Simulation summary

transition-state theory on r2SCAN+rVV10 (no better than guessing on published processes) gives the initial uptake of tricarbonyl(trimethylenemethane)ruthenium after the inhibitor butanal (100 Pa; a layer with a one-molecule gap in each cell wherever it stays) on bare ruthenium(0001) versus amorphous TiO2, OH coverage 4.1 nm⁻² (precursor gas at 10 Pa) (remark: this method missed its lab check on sticking probabilities; first steps on ideal surfaces, not a film's selectivity; one patch of a glass that a learned potential made; the limits are for a further step that takes 1 s or no time; this approach missed its lab check on selectivity; uptake on Ru(0001) is rough; uptake on TiO2 is rough) a lower bound on the orders of magnitude by which uptake is faster on Ru(0001) than on TiO2 at 350 °C of 6.6 and an upper bound on log10 of the uptake-rate ratio, Ru(0001) to TiO2, at 350 °C of 8.4.
LAK ΔSCF on r2SCAN geometries predicts that a random atom in amorphous oxide with a metal composition of In:Ga:Zn = 2:3:1 (pristine structure) (remark: not checked against measurements; a learned potential made the glass) has a Zn 2p XPS binding-energy shift from the element's mean in the defect-free film (4-site average) of 0.17 eV, a shift in Zn 2p core-electron binding energy (ΔCEBE) from the Zn average of the film without defects, minimum of 4 sites of -0.02 eV, a Zn 2p binding energy minus its mean over Zn atoms in the defect-free film, highest of 4 sites of 0.42 eV and a 1σ width of the Zn 2p core-level shift (CLS) distribution for 4 sites of 0.19 eV.
ωB97M-V//ωB97X-D3(BJ) gives the gas-phase ligand exchange SiCl4 + AlI3 → SiCl3I + AlClI2 an Eckart-barrier tunneling enhancement factor at the highest saddle point at 100 °C of 1, an Eckart-barrier tunneling enhancement factor at the highest saddle point at 200 °C of 1, an Eckart-barrier tunneling enhancement factor at the highest saddle point at 300 °C of 1 and an Eckart-barrier tunneling enhancement factor at the highest saddle point at 400 °C of 1.
r2SCAN+rVV10 gives Si-doped monoclinic Hf0.5Zr0.5O2 (P21/c) with 9.38% of cation sites substituted (zero stress, one Zr15Hf14Si3O64 special quasirandom structure (SQS)) (remark: not checked against measurements; the monoclinic phase is strongly distorted) a calculated band gap E_g (counting any defect levels) of 4.51 eV.
HSE06+rVV10 on r2SCAN+rVV10 geometries predicts that Mg/1H-MoTe2 monolayer with one upper-face Te monovacancy (one Mg atom, no substrate) (remark: the same calculation in r2SCAN+rVV10 missed its lab check) has an E_sheet + E_free atom − E_sheet+atom at the most stable site of 2.68 eV, an energy of the transition state for crossing the sheet, with the free atom as zero of 0.66 eV, a relative energy of the deepest site (zero: adatom on pristine sheet) of -2.30 eV and an energy change from an adatom on the pristine sheet to the transition state for crossing the sheet of 1.04 eV.
transition-state theory on optB88-vdW//r2SCAN+rVV10 gives the reaction RuCp2 → C10H9Ru* + H* (by C-H scission; RuCp2 = bis(cyclopentadienyl)ruthenium) at a full inhibitor layer of butanethiol (bound by BuSH → C4H9S* + ½ H2; 5.7 per nm²) on clean (0001) surface of ruthenium (10 Pa gas pressure, 1.57 nm² cell) (remark: not checked against measurements; from a constrained structure, not a true saddle; the final products' energy is unknown; with estimated vibrations) a log10 of the net turnover frequency in s⁻¹ at 150 °C, neglecting competing reactions of -67.1, a log10 of the net turnover frequency in s⁻¹ at 250 °C, neglecting competing reactions of -54.3 and a log10 of the net turnover frequency in s⁻¹ at 350 °C, neglecting competing reactions of -45.6.
r2SCAN meta-GGA gives the Ti-Ti pair (Ti on Ir's site) in Ir (Fm-3m) (108-site supercell) (remark: this method missed its lab check on indium's pairs in Cu and Ag; the interaction reaches far, so further shells and periodic images may matter) an E_bind for the most energetically favourable geometry found (positive if bound) of -0.069 eV.
HSE06 on r2SCAN geometries gives an In atom (bonded to 5 O; 2.10 Å from the defect) at an O vacancy (charge +2; the missing O was bonded to 2 In, 1 Ga and 1 Zn; nearest metals Ga at 2.0 Å, In at 2.1 Å, In at 2.5 Å, Zn at 2.6 Å and Zn at 3.2 Å) in amorphous oxide with a metal composition of In:Ga:Zn = 4:2:3 (remark: such values missed their lab check, which had only other elements; a learned potential made the glass) a C_Q(¹¹⁵In) of -252 MHz.
optB88-vdW//rev-vdW-DF2 gives the Langmuir–Hinshelwood step CuCl(ad) + Al(CH3CH(CH2)CH3)2(ad) → Cu(ad) + Al(CH3CH(CH2)CH3)2Cl(ad) on Al-terminated θ-CuAl2(001) (remark: the same calculation in rev-vdW-DF2 missed its lab check; the saddle has no imaginary mode on a rigid slab; the surface itself rearranges) an E_TS − E_IS, with the reactants adsorbed separately as the initial state of 0.46 eV.
transition-state theory on CCSD(T)//PBE0-D3(BJ) gives the gas-phase reaction Zn(NEt2)2 → Zn(NHEt)(NEt2) + C2H4 (remark: not checked against measurements) a log10 of the high-pressure-limit rate constant in s⁻¹ at 200 °C of -15.5, a log10 of the high-pressure-limit rate constant in s⁻¹ at 300 °C of -10.3 and a log10 of the high-pressure-limit rate constant in s⁻¹ at 400 °C of -6.7.
LAK ΔSCF on r2SCAN geometries gives an O atom (neighbours Ga at 1.89 Å (which has 4 O), Ga at 1.91 Å (5 O), Ga at 2.03 Å (4 O); 2.38 Å from the defect) at interstitial H (charge -1; as H on metal; nearest metals Zn at 1.6 Å, Ga at 1.8 Å, Ga at 2.7 Å, Ga at 3.4 Å and Ga at 3.4 Å) in amorphous In-Ga-Zn oxide (In:Ga:Zn = 1:4:1) (remark: not checked against measurements; a learned potential made the glass; usually not the lowest form at this charge; without the cell's charged background, about 0.2 eV higher per unit of positive charge) a XPS chemical shift ΔE_b of the O 1s level relative to its mean in the defect-free film of 0.28 eV.
PBE0-D3(BJ)//ωB97X-D3(BJ) gives gaseous SbBr (name: antimony monobromide) (remark: not checked against measurements) a first vertical ionization energy of 8.31 eV, an adiabatic ionization potential of 8.25 eV, an EA_v of 1.42 eV, an adiabatic EA of 1.55 eV and an anion VDE of 1.61 eV.
DD-RSH-CAM gives interstitial Ta in α-Si3N4 (P31c) (remark: a lower state may be missing; spin-orbit coupling matters here, and is left out; less sure for a partly filled d or f shell; the carriers may be the host's own; a charge may not be stable; this method missed its lab check) a (+4/+3) defect level above the top of the valence band of 0.37 eV, a (+4/+3) defect level below the bottom of the conduction band of 6.88 eV, a (-2/-3) defect level above the top of the valence band of 6.40 eV and a (-2/-3) defect level below the bottom of the conduction band of 0.85 eV.
HSE06-D3(BJ)//r2SCAN+rVV10 predicts that the reaction PH3 → PH2* + H* on clean p(2×2)-reconstructed Si0.5Ge0.5(100) surface with asymmetric dimers (A = 1.22 nm² per cell) (remark: r2SCAN+rVV10 missed its lab check on barriers; a lower path may exist; one random arrangement of the alloy) has an E_a from the adsorbed state of 0.62 eV and a transition-state level, with the zero of energy at the separated reactants of -0.75 eV.
r2SCAN meta-GGA gives an O atom (neighbours Zn at 1.94 Å (which has 4 O), In at 2.14 Å (6 O), In at 2.23 Å (6 O), In at 2.38 Å (4 O); 2.79 Å from the defect) at an O vacancy (charge +1; the missing O was bonded to 3 In; nearest metals In at 1.8 Å, In at 2.3 Å, In at 3.4 Å, In at 3.6 Å and In at 3.7 Å) in amorphous In-Zn-O with In:Zn = 2:1 (remark: not checked against measurements; a learned potential made the glass; it may ionize in a larger cell; this form is never the stable one in HSE06) an isotropic component of the ¹⁷O hyperfine tensor of -60.8 MHz, a smallest-magnitude ¹⁷O A-tensor principal component of -52.0 MHz, an oxygen-17 principal hyperfine parameter A of intermediate magnitude of -52.1 MHz and a ¹⁷O hyperfine coupling A_zz (largest-magnitude principal value) of -78.1 MHz.
B3LYP-D4/C-PCM with 12 explicit outer waters predicts that [MoO2(C4H3O5)(OH)]²⁻ in aqueous solution (octahedral, singlet, ligand bound by 1 alcohol O and 2 carboxyl O; ligand, in any protonation state: L-malate) has a mean bond length from Mo to the ligand's alcohol O of 1.974 Å, a mean coordination bond length ⟨Mo–O(carboxyl)⟩ of 2.298 Å, a mean bond length ⟨Mo–O_oxo⟩ of 1.713 Å, a mean bond length ⟨Mo–OH⟩ of 1.918 Å, a number of solute–H···OH₂ hydrogen bonds to the outer waters of 1 and a number of solute–outer water hydrogen bonds with the solute as acceptor of 9.
r2SCAN-D4//ωB97X-D3(BJ) predicts that the product complex (PC) for the ligand exchange InCl3(g) + AlH3(g) → InHCl2(g) + AlH2Cl(g) (spin multiplicity 1) (remark: not checked against measurements) has an enthalpy at 298 K with respect to the infinitely separated reactants of -215.4 kJ/mol.
LAK ΔSCF on r2SCAN geometries gives an O atom (neighbours Zn at 1.87 Å (which has 4 O), Zn at 1.91 Å (4 O), In at 2.03 Å (5 O); 3.4 Å from the defect) at an O vacancy holding one H (charge -1; as H on metal; the missing O was bonded to 2 In and 2 Zn; nearest metals Zn at 2.0 Å, In at 2.1 Å, In at 2.3 Å, Zn at 2.4 Å and Ga at 2.7 Å) in amorphous oxide with a metal composition of In:Ga:Zn = 2:1:2 (remark: not checked against measurements; a learned potential made the glass; it may ionize in a larger cell; metals trap two of the electrons, and in HSE06 such forms are almost never as stable as charge +1; without the cell's charged background, about 0.2 eV higher per unit of positive charge) a XPS chemical shift ΔE_b of the O 1s level relative to its mean in the defect-free film of -0.63 eV.
DFT-LDA gives cation-codoped polar orthorhombic ZrO2 containing In (6.25% of cation sites) and Ta (6.25% of cation sites) (zero stress, one Zr28In2Ta2O64 special quasirandom structure (SQS)) (remark: not checked against measurements) a mean high-frequency relative permittivity of 5.52.
ωB97M-V//ωB97X-D3(BJ) predicts that dissociative ionization of gaseous GaH(PH3) to GaH⁺ + PH3 + 2e⁻ by electron impact (remark: not checked against measurements) has an E_th (thermochemical, 0 K) of 8.63 eV.
LAK on r2SCAN geometries predicts that an O atom (bonded to 2 In, 1 Ga and 1 Zn; 3.81 Å from the defect) at interstitial H (charge +1; as a hydroxyl; nearest metals Ga at 2.4 Å, In at 2.7 Å, In at 2.7 Å, Ga at 3.0 Å and Zn at 3.3 Å) in amorphous oxide with a metal composition of In:Ga:Zn = 1:3:2 (remark: such values missed their lab check; a learned potential made the glass) has a ¹⁷O quadrupole coupling constant (C_Q) of -2.96 MHz.
HSE06 on r2SCAN+rVV10 geometries gives a 4-layer stack of BN in Ab Bc Cb Ba stacking (sites lettered from the bottom, anions in capitals) (remark: not checked against measurements) a VB edge position at K relative to E_vac on the upper side of -6.396 eV, a layer-projected weight of the valence band maximum (VBM) on layer 1 from the bottom of 100 %, a layer-projected weight of the valence band maximum (VBM) on layer 2 from the bottom of 0.00 %, a layer-projected weight of the valence band maximum (VBM) on layer 3 from the bottom of 0.00 %, a layer-projected weight of the valence band maximum (VBM) on layer 4 from the bottom of 0.00 % and a CB edge position (M point) vs. top vacuum level of -0.888 eV.
r2SCAN meta-GGA gives a H_i center in tetragonal IrO2 (iridium(IV) oxide) (P42/mnm) (energetically preferred site, H with 1 neighboring O, referenced to H2 gas) (remark: not checked against measurements) a solution energy E_sol excluding zero-point energy of 0.03 eV and an E_sol (with ZPE) of 0.22 eV.
PBE0-D3(BJ)//ωB97X-D3(BJ) predicts that the gas-phase ion-pair formation e⁻ + SnMe2(OH) → SnMe2⁺ + OH⁻ + e⁻ (remark: not checked against measurements) has an E_th (thermochemical, 0 K) of 8.79 eV.